Q: What does r2SCAN+rVV10 give for Ba5YS6 (C2/m)?
A: The Ba 5p orbital occupancy per atom is 6.0, the occupied Ba 5p band center relative to the Fermi level is -14.28 eV, the Y 4d orbital occupancy per atom is 1.8, the S 3p orbital occupancy per atom is 5.3 and the occupied S 3p band center relative to the Fermi level is -3.90 eV.

Task: estimate the r2SCAN result for Cs1 I1 O8 Se2 (No. 12).
Answer: effective hole mass parallel to b 3.7 mₑ and hole effective mass at 2° from the a axis 6.1 mₑ

Task: estimate the r2SCAN result for Ba2 Ca1 F6 (No. 71).
Answer: incompressibility 68 GPa

Task: estimate the r2SCAN result for In5 La1 Sr4 (No. 123) (remark: metallic, and in good metals electrons carry most of the heat).
Answer: K/μ 1.63, P-wave velocity V$_{P}$ 3.39 km s⁻¹, shear sound velocity 1.97 km s⁻¹, Debye-averaged speed of sound 2.18 km s⁻¹, θ$_{D}$ 203 K and κ$_{min}$ 0.40 W m-1 K-1

Q: What does r2SCAN shifted to the HSE06 gap give for Bi2ZnO5 (Pbca)?
A: The n(0) is 2.40, the electronic dielectric constant is 5.77, the refractive index at 589 nm is 2.73, the birefringence Δn at long wavelengths is 0.053, the double refraction for 589 nm light is 0.157 and the optical absorption edge at 1 μm⁻¹ (direct transitions only) is 1.83 eV.

Task: estimate the r2SCAN result for In1 Mg1 Ni1 Pd1 (No. 216).
Answer: avg. Bader vol. (Mg) 5.5 Å^3, avg. Bader vol. (Ni) 17.0 Å^3, avg. Bader vol. (Pd) 21.8 Å^3 and avg. Bader vol. (In) 17.9 Å^3

Task: estimate the r2SCAN result for Al7 La2 Pd1 (No. 115).
Answer: reflectivity at 450 nm 55 %, reflectivity at 550 nm 62 %, reflectivity at 633 nm 65 % and reflectivity at 650 nm 65 %

Q: What does r2SCAN give for Pd1 Sc1 Zn1 (No. 107)?
A: The average Sc Bader charge is 1.56 e, the average Pd Bader charge is -1.20 e and the average Zn Bader charge is -0.36 e.

Task: estimate the r2SCAN result for SrPaNbO6 (P-31c).
Answer: n-type DOS effective mass 24 mₑ, electron effective density of states (Nc) at 300 K 3e+21 cm⁻³, energy of the next conduction band above the lowest one 0.00 eV, effective mass of holes 3.0 mₑ, hole density-of-states effective mass 6.2 mₑ and valence-band effective DOS at 300 K 3.9e+20 cm⁻³

Q: What does r2SCAN+U give for Ag2 Al1 Fe1 O4 (No. 164)?
A: The stiffness matrix element C$_{11}$ is 259 GPa, the stiffness matrix element C$_{12}$ is 87.6 GPa, the stiffness matrix element C$_{13}$ is 82.9 GPa, the stiffness matrix element C$_{33}$ is 458 GPa, the stiffness matrix element C$_{44}$ is 13.9 GPa and the stiffness matrix element C$_{14}$ is -1.2 GPa.

Q: What does r2SCAN+rVV10 give for Cl7 Ga1 Ge3 (No. 12)?
A: The energy above hull (E$_{hull}$) is 217 meV atom⁻¹, the cohesive energy E$_{c}$ is 3.02 eV atom⁻¹ and the mass per unit volume is 3.39 g/cm^3.

Q: What does r2SCAN give for Ge1 La2 Rh2 (No. 15)?
A: The calculated band gap is 0.00 eV.

Q: What does r2SCAN+U give for Hf1 Mn1 O6 Y2 (No. 14)?
A: The site-averaged Mn spin moment (incl. induced contributions) is 5 μB.

Task: estimate the r2SCAN result for Al16 Co7 Zr6 (No. 225).
Answer: modulus of rigidity 100 GPa, Young's modulus (Y) 242 GPa, lateral contraction ratio ν 0.21, mass per unit volume 5.34 g/cm^3, K 138 GPa and universal anisotropy index A^U 0.08

Task: estimate the r2SCAN result for Ga1 Ir1 Ti6 (No. 200).
Answer: mass per unit volume 7.14 g/cm^3

Q: What does r2SCAN give for B1 Ga2 Ru2 Sr1 (No. 123)?
A: The size of the Ru NMR quadrupolar coupling C$_{Q}$ is 82.0 MHz, the highest NQR transition frequency for Ru is 21.8 MHz, the electric field gradient (EFG) V$_{zz}$ at gallium nuclei is -0.32 ×10²¹ V/m², the asymmetry parameter of the electric field gradient at Ga is 0.00, the size of the Ga NMR quadrupolar coupling C$_{Q}$ is 1.32 MHz and the highest NQR transition frequency for Ga is 0.662 MHz.

Q: What does r2SCAN give for Ca3Ga3Al (C2/m)?
A: The interband contribution to ε$_{2}$ at 3 eV is 12 and the interband contribution to ε$_{2}$ at 5 eV is 5.4.

Task: estimate the r2SCAN result for Ca2 Ge4 In1 Pt3 (No. 115).
Answer: reflectivity at 450 nm 42 %, reflectivity at 550 nm 46 %, reflectivity at 633 nm 50 % and reflectivity at 650 nm 52 %

Task: estimate the r2SCAN result for Si2 Ti2 Y1 (No. 139).
Answer: volume dependence of the magnetic moment, ∂ln m/∂ln V 0.93 and K 110 GPa

Q: What does r2SCAN+rVV10 give for C15H10BF2NO (P-1)?
A: The stiffness matrix element C$_{11}$ is 17.7 GPa, the stiffness matrix element C$_{12}$ is 8.9 GPa, the stiffness matrix element C$_{13}$ is 8.9 GPa, the stiffness matrix element C$_{22}$ is 33.9 GPa, the stiffness matrix element C$_{23}$ is 9.6 GPa and the stiffness matrix element C$_{33}$ is 32.5 GPa.

Task: estimate the HSE06 result for Cr1 O12 Pu3 Tl2 (No. 12).
Answer: calculated E$_{g}$ (direct) 1.90 eV

Task: estimate the r2SCAN result for Mo4 Nb1 Ta1 (No. 65).
Answer: E$_{f}$ -0.15 eV atom⁻¹

Q: What does r2SCAN give for YPtAl6 (P4/mmm)?
A: The average Y Bader charge is 1.60 e and the average Pt Bader charge is -4.32 e.

Q: What does r2SCAN give for Cr1 O6 Rh1 Sb1 (No. 102)?
A: The T$_{C}$ is 227 K, the MFA critical temperature T$_{c}$ is 315 K, the asymptotic Curie temperature is -59 K, the magnon band width is 290 meV, the magnon stiffness constant D is 431 meV Å² and the exchange stiffness A is 3.6 pJ/m.